| Formula | Space group | System | Theory | Remark | Result | experimental value |
|---|---|---|---|---|---|---|
| SiH2OCH(CH3)2 adsorbed on C49 TiSi2(021) with Si termination (a < c < b setting) | - | - | optB88-vdW//rev-vdW-DF2 | the same calculation in rev-vdW-DF2 missed its lab check | ΔEf [CH4(g)/H2O(g)/SiH4(g)/H2(g) reference] 0.21 eV | - |
| H_i near the a-Al2O3/a-InGaZn4O7 interface | - | within amorphous Al2O3, 4.5 Å off interface 1, attached to 1 O in charge state q = +1, to 2 Al in charge state q = -1 | HSE06 | one site in one model; this method missed its lab check | effective electron correlation energy, U_eff, of the defect in charge state 0 -3.75 eV | - |
| polar orthorhombic (Pca21) HfO2 with Ca on 9.38% of the cation sites and compensating vacancies on 4.69% of the O sites | - | stress-free, one quasi-random Hf29Ca3O61 cell, single domain, axis 1 the long one and 3 along the polarization as counted from fluorite | r2SCAN | not checked against measurements; the polar phase is strongly distorted; a more distorted form of the stress-free polar phase is lower | elastic constant C44 67 GPa; elastic constant C55 57 GPa; elastic constant C66 80 GPa | - |
| α-cristobalite SiO2(101) slab with single (Q3) silanols at a coverage of 4.9 nm⁻² | - | O atom (in C6H17HfN2O2; bonded to O and Hf) of the adsorbed product of the step O-Hf(NEtMe)3* + H2O2 → O-Hf(NEtMe)2(OOH)* + HNEtMe (earlier: Hf(NEtMe)4 binds at O-H and loses NEtMe as HNEtMe), adsorbate coverage of 0.61 per nm² | r²SCAN ΔSCF on r²SCAN+rVV10 geometries | not checked against measurements; the product may have lower forms; less sure, as electrons probably drifted into a level that the hole pulls down | O 1s CLS vs. gaseous H2O2 (O site bonded to H and O) -3.35 eV; final-state (screening) part of the O 1s shift (relative to O bonded to H and O in gaseous H2O2) -2.62 eV | - |
| Ru(0001) (clean surface) | - | reaction C2H5S* → C2H5* + S* at a full inhibitor layer of ethanethiol (bound by EtSH → C2H5S* + ½ H2; 6.3 per nm²), simulation cell cross-section 1.57 nm² | transition-state theory on r²SCAN+rVV10 | this method missed its lab check on layers' densities and losses; the loss may only thin the layer; the product can fall back, so it assumes a further step that takes 1 s; the products may lie far above their lowest places | base-10 logarithm of the per-site net rate in s⁻¹ at 150 °C, assuming no competing reactions 0.1; base-10 logarithm of the per-site net rate in s⁻¹ at 250 °C, assuming no competing reactions 0.1; base-10 logarithm of the per-site net rate in s⁻¹ at 350 °C, assuming no competing reactions 0.1; base-10 logarithm of the per-site net rate in s⁻¹ at 450 °C, assuming no competing reactions 0.1 | - |
| Sc segregated at the fcc Cu Σ5 (210)[001] symmetric tilt GB | - | taking the place of copper atoms, 1.17 solute atoms per square nanometre | r²SCAN + Landauer transport | this method missed its lab check on pure metals' clean boundaries; the solute changed the boundary's structure; may not be converged | impurity-induced excess boundary resistance (resistance × area) 0.084 fΩ m²; AR 0.225 fΩ m²; average electron reflection coefficient 20.7 %; G/A (Landauer) 0.9182 ×10¹⁵ S/m² | - |
| reaction MoO2(acac)2* + O* → MoO2(CH3C(O)CHC(CH2)O)(acac)* + OH* on Mo(111) | - | acac: acetylacetonate | RPBE//rev-vdW-DF2 | this method puts whole depositions too far uphill | reaction energy for separately adsorbed reactants and products -0.37 eV | - |
| amorphous In-Ga mixed oxide with a molar In-to-Ga ratio of 3:1 | - | In atom (bonded to 6 O; 2.76 Å from the defect) at interstitial H (charge +1; as a hydroxyl; nearest metals In at 2.8 Å, Ga at 2.9 Å, In at 2.9 Å, In at 3.1 Å and In at 3.1 Å) | r2SCAN | not checked against measurements; a learned potential made the glass; includes a lasting rearrangement of the glass; without the cell's charged background, about 0.2 eV higher per unit of positive charge; with the core hole its sign may differ | initial-state In 1s core-level binding energy shift relative to the In average in the defect-free film -0.20 eV; defect-induced initial-state shift in the In 1s binding energy of the same atom 0.03 eV | - |
| Sn on In's site beside a vacancy of Se in free-standing monolayer InSe | - | - | rev-vdW-DF2 | such values missed their lab check | double donor level (+2/+1) above Ev -0.88 eV; double donor level (+2/+1) below Ec 2.35 eV; ε(+2/+1) vs. vacuum -7.04 eV; donor level (+1/0) above Ev 0.74 eV; donor level (+1/0) below Ec 0.73 eV; ε(+1/0) vs. vacuum -5.42 eV | - |
| baddeleyite-type (P21/c) ZrO2 with 3.12% of O sites left empty and no charge compensation of the vacancies | - | pseudomorphic to the polar phase's (111) plane biaxially strained by 0%, adopting its own minimum-energy orientation, Zr32O62 cell | r²SCAN+rVV10 | not checked against measurements; the monoclinic phase is strongly distorted | average low-frequency dielectric constant at constant strain 30.9; static relative permittivity perpendicular to the film, strain fixed, long axis ~55° and twofold axis ~55° from the normal, normal in its acute angle 24.6; average high-frequency dielectric constant ε∞ 5.39; smallest eigenvalue of the static εr tensor at zero strain change 17.7; intermediate principal component of the static permittivity tensor (clamped) 26.1; maximum principal value of the clamped static dielectric tensor (constant strain) 48.9 | - |
| InGaZnO4 in the amorphous state | - | O atom (neighbours Ga at 1.85 Å (which has 4 O), Zn at 1.94 Å (4 O), Ga at 1.95 Å (5 O)), defect-free quenched configuration #8 | r2SCAN | not checked against measurements; a learned potential made the glass | initial-state O 1s core-level binding energy shift relative to the O average in the defect-free film -0.59 eV | - |
| Ni(EtCp)2 adsorbed on Si-terminated NiSi2(111) | - | - | rev-vdW-DF2 | - | nearest-neighbour C_ads–Si_surf distance 1.99 Å; largest C-C bond length inside the adsorbate 1.53 Å; maximum Ni-C bond length within the adsorbate 2.16 Å | - |
| CH3NCH on Al-terminated γ-TiAl(110) | - | - | optB88-vdW//rev-vdW-DF2 | the same calculation in rev-vdW-DF2 missed its lab check | formation energy w.r.t. CH4(g) + NH3(g) + H2(g) 1.62 eV | - |
| substitutional Br on the Te site in freestanding 2H-MoTe2 monolayer | - | - | r²SCAN+rVV10 | not checked against measurements | neutral-defect formation energy with μ_Br and μ_Te from solid Br and solid Te 0.64 eV | - |
| amorphous In-Zn mixed oxide with a molar In-to-Zn ratio of 5:1 | - | In atom (bonded to 6 O at 2.03 to 2.47 Å), defect-free quenched configuration #1 | r²SCAN with semicore states | such values missed their lab check, which had only other elements; a learned potential made the glass | C_Q(¹¹⁵In) -302 MHz | - |
| adsorbed CoCl on Al/Co-terminated CoAl(110) | - | - | rev-vdW-DF2 | the program warned about an electronic state | shortest cobalt-cobalt bond from adsorbate to surface 2.25 Å; nearest-neighbour Co_ads–Al_surf distance 2.58 Å; internal Co-Cl bond length of the adsorbate 2.09 Å | - |
| NbSi2(11-20) | P6422, no. 181 | outer planes as cut: NbSi2/Nb2Si2/Si2/NbSi2 at depths of 0.0/1.2/1.3/2.4 Å | r²SCAN+rVV10//rev-vdW-DF2 | not checked against measurements | work function Φ 4.30 eV | NbSi2 (P6222): work function = 4.18 eV (298 K) |
| otherwise H-covered Si(110) | - | reaction SiH2CH3* + H* → SiH2* + CH4(g) (elimination from an adsorbed fragment; the group's CH3 leaves with the other site's H) at two bonded surface atoms (Ge-SiH2CH3 and Ge-H), 1.25 nm² cell | rev-vdW-DF2//r²SCAN+rVV10 | not checked against measurements; the path's product lies well above the lowest | backward activation energy from the adsorbed product complex 1.01 eV | - |
| restructured clean m-HfO2(001) after adsorption of 0.9 HCl molecules per nm² | - | 1.05 nm^2 surface supercell | r²SCAN+rVV10 | - | q_Hf from Bader analysis before modification, averaged over surface Hf that will bond to 1 added Cl 2.66 e; mean net atomic charge (Bader) after modification, surface Hf with 1 added Cl neighbours 2.68 e; dbb(Hf–O), mean over intact back bonds, before modification, surface Hf bonded to 1 added Cl 2.083 Å; final mean length of surviving Hf–O back bonds at surface Hf coordinated by 1 added Cl 2.122 Å | - |
| wz-AlN containing Mg and Zr at overall cation-site fractions of 25% and 25%, with the dopants filling consecutive (0001) cation layers in turn | - | relaxed lattice, Al24Mg12Zr12N48 simulation cell | r²SCAN+rVV10 | - | ECN of N 3.9; mean bond length of nitrogen atoms 1.986 Å | - |
| the reaction Ta(CH3CH(CH2)CH3)I4* + H* → TaI4* + CH3CH(CH3)CH3* on Al-terminated Al3Ta(110) | - | - | harmonic transition-state theory on r²SCAN+rVV10//rev-vdW-DF2 | the same calculation in rev-vdW-DF2 missed its lab check on barriers | common logarithm of the rate constant of the forward reaction in s⁻¹ per site, at 200 °C and unit coverages 7.4; common logarithm of the rate constant of the forward reaction in s⁻¹ per site, at 300 °C and unit coverages 8.4; common logarithm of the rate constant of the forward reaction in s⁻¹ per site, at 400 °C and unit coverages 9.1; log10 of the backward rate constant in site⁻¹ s⁻¹ at 300 °C and unit coverages -7.5 | - |
| NH2/NH-terminated β-Si3N4(0001) (6.0 NH2 nm⁻², 6.0 NH nm⁻²) | - | reaction N-Hf(C5H5)(NMe2)2* + N2H4 → N-Hf(C5H5)(NMe2)(NHNH2)* + HNMe2 (co-reactant's ligand exchange; following N-H* + HfCp(NMe2)3 → N-Hf(C5H5)(NMe2)2* + HNMe2; the grafted Hf is bonded to one NH of the surface), periodic surface cell, 1.50 nm² | transition-state theory on ωB97M-V//r²SCAN+rVV10 | r2SCAN+rVV10 missed its lab check on barriers | base-10 logarithm of the rate constant (s⁻¹) at 300 °C, with the adsorbed state as the initial state 4.2; base-10 logarithm of the rate constant (s⁻¹) at 400 °C, with the adsorbed state as the initial state 5.4 | - |
| 4H-SiC | - | silicon-vacancy-assisted migration of silicon-site nitrogen, path: the lowest for long-range travel within one plane, charge -2 | r2SCAN | the supercell may bias an open shell's anisotropy; not checked against measurements | strain derivative of the migration barrier for biaxial strain in the (001) plane (tensile positive) 25 meV/%; lowest (signed) strain coefficient of the migration energy among orientations, under uniaxial tension along [100] -87 meV/%; maximum strain derivative of the migration barrier over orientations, uniaxial stress along [100] (tensile strain positive) 137 meV/% | - |
| La3Ta2N6 | I4/mmm, no. 139 | r2SCAN lattice parameters and atomic positions | LAK + Boltzmann transport with a constant mean free path | the same calculation in r2SCAN missed its lab check; so anisotropic that a polycrystal's value can lie far from the mean; numerically unsure, as it hardly conducts in one direction | 1/(e·abs(mean RH)) at 295 K 0.249 ×10²² cm⁻³ | - |
| an adlayer of CN on Ir(211) | - | 1.09 nm² cell | r²SCAN+rVV10//rev-vdW-DF2 | - | integral formation energy per adsorbate at 9.1 nm⁻² coverage, vs. CH4(g), NH3(g) and H2(g) 2.57 eV; integral formation energy per adsorbate at 11.0 nm⁻² coverage, vs. CH4(g), NH3(g) and H2(g) 2.83 eV | - |
| initially bare wurtzite ZnO(10-10) with 4.5 O per 100 Å² each replaced by 2 Cl | - | reaction O(surface) + Cl2(g) → 2 Cl(surface) + 1/2 O2(g), 1.34 nm^2 surface supercell | RPBE//r²SCAN+rVV10 | not checked against measurements; a rebuilt layer, which a real surface needn't reach | cumulative average reaction energy up to this coverage, starting from zero -1.20 eV | - |
| the Σ59 (3 3 10)[1-10] symmetric tilt grain boundary in bcc Ta | - | - | r2SCAN | not checked against measurements; may depend on the cell's size | work of separation (W_sep) 4.49 J m-2 | - |
| N dangling bond (backed by two Si) near the interface of Si3N4 on the polar faces of GaN | - | 3.3 Å into the amorphous Si3N4 from interface 2, the N face, (000-1), of GaN against Si3N4, total charge 0, reaction: N-H → bare N + H on a nearby anion | r²SCAN + transition-state theory with a kT/h prefactor | one path at one site in one model; not checked against measurements | zero-point-corrected log10 of the reverse reaction rate in s⁻¹ at 125 °C 9.0; zero-point-corrected log10 of the reverse reaction rate in s⁻¹ at 400 °C 10.9 | - |
| gaseous Si(OMe)3(OPh) | - | name: trimethoxy(phenoxy)silane | binary-encounter-Bethe (BEB) theory on Hartree-Fock orbitals with an ωB97M-V threshold | not checked against measurements | maximum total ionisation cross section by electron impact 27.9 Å²; electron kinetic energy at the ionisation cross-section peak (E_peak) 82 eV | - |
| gas-phase dissociation ReO2Me → ReO2 + CH3 | - | - | CCSD(T)//ωB97X-D3(BJ) | not checked against measurements; some of this molecule's thresholds have a large triples correction | bond dissociation energy at 0 K 3.39 eV | - |
| bare Co(0001) slab | - | C atom (bonded to 3 H and Si; one of 3 alike) of intact adsorbed SiMe3Cl, adsorbate coverage of 1.19 per nm² | r²SCAN+rVV10 | at best metastable, as a reacted form is lower | distance from C to its nearest bonded H neighbour 1.09 Å; longest C-H bond distance 1.10 Å; d_C-Si 1.85 Å; vertical distance above the highest heavy atom of the adsorbate-free surface 3.6 Å | - |
| second transition state in the aqueous cleavage of the Si-O bond of Si(C3H7)(OH)2-OSiH3 (a cluster model of a low-k film or a silane's monolayer) by water (helped by H3PO4) | - | 3 further explicit waters, etchant at 1 mol/L, associative path; at this point: Si-O breaks and 2 H transfers | B3LYP-D4/C-PCM | - | Si-O bond distance (bond to the leaving group) 1.925 Å; imag. freq. (abs. value) 275 cm⁻¹ | - |